First-principles data

aqueous-phase ligand substitution [Pd(H2O)4]²⁺ + C3H2O4²⁻ → [Pd(C3H2O4)(H2O)2] + 2 H2O, ligand, in any protonation state: malonate; LC-ωPBE-D3(BJ)/SMD//B3LYP-D4 with no outer waters (remark: the same calculation in ωB97M-V/SMD missed its lab check; the method's mean absolute error on like measurements is 8.8 log units); log K for binding at 25 °C: 25.9
the aqueous equilibrium [Ga(H2O)6]³⁺ + C6H5O7³⁻ ⇌ [Ga(C6H5O7)(H2O)3] + 3 H2O, ligand, in any protonation state: citrate; ωB97M-V/SMD//B3LYP-D4 with 12 explicit outer waters (remark: this method missed its lab check; the method's mean absolute error on like measurements is 1.8 log units); log K for binding at 25 °C: 14.6; standard reaction Gibbs energy at 25 °C: -83.2 kJ/mol
aqueous complexation of the [Cu(H2O)4]⁺ cation by the C3H3N2⁻ anion to produce [Cu(C3H4N2)(OH)] + 3 H2O, ligand, in any protonation state: pyrazole; ωB97M-V/C-PCM//B3LYP-D4 with no outer waters (remark: the same calculation in ωB97M-V/SMD missed its lab check); log K for binding at 25 °C: 17.1
aqueous complexation of the [Pb(NO3)(H2O)4]⁺ cation by the NO3⁻ anion to produce [Pb(NO3)2(H2O)2] + 2 H2O, ligand, in any protonation state: nitrate; DLPNO-CCSD(T)/CBS//B3LYP-D4 plus ωB97M-V/SMD solvation with no outer waters (remark: the same calculation in ωB97M-V/SMD missed its lab check; the method's mean absolute error on like measurements is 9.5 log units; a structure keeps a stray imaginary mode); log K for binding at 25 °C: 6.3
reaction [Cr(H2O)6]³⁺ + C6H4O2²⁻ ⇌ [Cr(C6H4O2)(H2O)4]⁺ + 2 H2O in aqueous solution, ligand, in any protonation state: catecholate; ωB97M-V/SMD//B3LYP-D4 with 12 explicit outer waters (remark: this method missed its lab check; the method's mean absolute error on like measurements is 1.8 log units); log K for binding at 25 °C: 22.7; standard reaction Gibbs energy at 25 °C: -129.7 kJ/mol
aqueous complexation of the [Cu(H2O)4]⁺ cation by the CHN4⁻ anion to produce [Cu(CHN4)(H2O)2] + 2 H2O, ligand, in any protonation state: tetrazolate; LC-ωPBE-D3(BJ)/SMD//B3LYP-D4 with no outer waters (remark: the same calculation in ωB97M-V/SMD missed its lab check; the method's mean absolute error on like measurements is 8.8 log units; a structure keeps a stray imaginary mode); log K for binding at 25 °C: 10.5
reaction [Ba(H2O)9]²⁺ + H2PO4⁻ ⇌ [Ba(H2PO4)(H2O)8]⁺ + H2O in aqueous solution, ligand, in any protonation state: phosphate; r²SCAN-D4/SMD//B3LYP-D4 with 12 explicit outer waters (remark: the same calculation in ωB97M-V/SMD missed its lab check; the method's mean absolute error on like measurements is 1.9 log units); log K for binding at 25 °C: -1.2
the aqueous equilibrium [Ru(H2O)6]³⁺ + C6H8N3O2⁻ ⇌ [Ru(C6H8N3O2)(H2O)3]²⁺ + 3 H2O, ligand, in any protonation state: L-histidinate; ωB97M-V/SMD//B3LYP-D4 with no outer waters (remark: this method missed its lab check; the method's mean absolute error on like measurements is 8.1 log units); log K for binding at 25 °C: 43.3; standard reaction Gibbs energy at 25 °C: -246.9 kJ/mol
aqueous-phase ligand substitution [BiF(H2O)7]²⁺ + F⁻ → [BiF2(H2O)5]⁺ + 2 H2O; r²SCAN-D4/SMD//B3LYP-D4 with no outer waters (remark: the same calculation in ωB97M-V/SMD missed its lab check; the method's mean absolute error on like measurements is 8.8 log units); log K for binding at 25 °C: 20.1
aqueous-phase ligand substitution [Mn(H2O)6]²⁺ + C2H3O2⁻ → [Mn(C2H3O2)(H2O)4]⁺ + 2 H2O, ligand, in any protonation state: acetate; PBE0-D3(BJ)/SMD//B3LYP-D4 with no outer waters (remark: the same calculation in ωB97M-V/SMD missed its lab check; the method's mean absolute error on like measurements is 8.8 log units); log K for binding at 25 °C: 6.7
formation of [FeF4(H2O)2]²⁻ from [FeF3(H2O)3]⁻ and F⁻ with loss of H2O in aqueous solution; r²SCAN-D4/SMD//B3LYP-D4 with 12 explicit outer waters (remark: the same calculation in ωB97M-V/SMD missed its lab check; the method's mean absolute error on like measurements is 1.9 log units; a structure keeps a stray imaginary mode); log K for binding at 25 °C: -3.7
aqueous-phase ligand substitution [Fe(H2O)6]²⁺ + C3H2O4²⁻ → [Fe(C3H2O4)(H2O)4] + 2 H2O, ligand, in any protonation state: malonate; r²SCAN-D4/SMD//B3LYP-D4 with no outer waters (remark: the same calculation in ωB97M-V/SMD missed its lab check; the method's mean absolute error on like measurements is 8.8 log units); log K for binding at 25 °C: 13.7